Simulation summary

Q: What does B2GP-PLYP-D3(BJ)//ωB97X-D3(BJ) give for gaseous MoCp2Cl (name: chlorobis(cyclopentadienyl)molybdenum) (remark: not checked against measurements)?
A: The vertical IP is 6.31 eV, the EA (vertical) is 0.78 eV, the adiabatic electron affinity is 1.20 eV and the anion vertical detachment energy is 1.49 eV.

Q: What does HSE06-D3(BJ)//r²SCAN+rVV10 give for the reaction Li* + F* + SiI4(g) → Li vacancy + LiI(g) + SiFI3(g) at a top Li atom (originally bonded to 5 F) on (100) surface of LiF (surface area of 1.18 nm² per cell) (remark: r2SCAN+rVV10 missed its lab check on which materials etch)?
A: The ΔE_rxn per atom removed (overall reaction) is 3.27 eV.

Task: estimate the RPBE//PBE0-D3(BJ) result for the gas-phase reaction SiH2(CH3)2 → Si(CH3)2 + H2 (remark: not checked against measurements).
Answer: enthalpy of reaction at 298 K 212.5 kJ mol⁻¹

Q: What does HSE06+rVV10 on r²SCAN+rVV10 geometries give for one Ir atom on suspended single-layer 1T-SnS2 with a closest-spaced pair of V_S, one per face (remark: not checked against measurements)?
A: The activation energy for penetration of the sheet from the site where it lands is 2.54 eV.

Q: What does B2GP-PLYP-D3(BJ)//ωB97X-D3(BJ) give for the reaction WCl(OH)(g) + e⁻ → W(OH)⁺(g) + Cl(g) + 2e⁻ (remark: not checked against measurements; a ground state's spin is unsure)?
A: The thermochemical reaction threshold ΔE(0 K) is 12.30 eV.

Q: What does ωB97M-V/SMD//B3LYP-D4 give for the aqueous cleavage of the Si-O bond of Si(CH(CH3)2)(OH)2-OSiH3 (a cluster model of a low-k film or a silane's monolayer) by HF (1 M etchant, 3 more waters treated explicitly, associative channel) (remark: this method missed its lab check)?
A: The maximum Gibbs energy rise from the reactants or any minimum to a later transition state at 25 °C is 65.5 kJ mol⁻¹, the log10 of the per-bond transition state theory rate in s⁻¹ at 25 °C in 1 M etchant is 1.3 and the common logarithm of the per-bond second-order rate constant k2 in L mol⁻¹ s⁻¹ (Eyring theory, 25 °C, infinite dilution) is 1.3.

Task: estimate the r²SCAN+rVV10 result for the reaction O-[C4H12NSi]* + MoCp2H2 → O-MoH(C5H5)2* + [C4H12NSi]H (MoCp2H2 = bis(cyclopentadienyl)dihydridomolybdenum) at a full inhibitor layer of bis(dimethylamino)dimethylsilane (bound by SiMe2(NMe2)2 + H* → SiC4H12N* + C2H7N; 2.1 per nm²), less one molecule per cell, on amorphous SiO2 surface with an OH density of 4.1 nm⁻² (A = 1.45 nm² per cell) (remark: not checked against measurements; an unconfirmed saddle; one patch of a glass that a learned potential made; the reference layer relaxed to a lower form; the slab has a lower form).
Answer: apparent barrier (transition state vs. separated reactants) 2.28 eV and activation energy Ea referenced to the adsorbed state 3.02 eV

Task: estimate the r²SCAN+rVV10 result for a surface O atom (bonded to 3 Al, and to Hf of the adsorbate; 1.8 Å below the adsorbate-free surface's top heavy atom) beside intact adsorbed HfF4 on amorphous Al2O3 with 7.2 OH per nm² (coverage 0.90 per nm²) (remark: one small patch, and a learned potential made the glass; the surface is metastable, as it has a lower form; a bond of the surface opens).
Answer: shortest O-Al bond distance 1.85 Å, maximum O–Al bond length 1.93 Å and bond length between surface O and adsorbate Hf 2.34 Å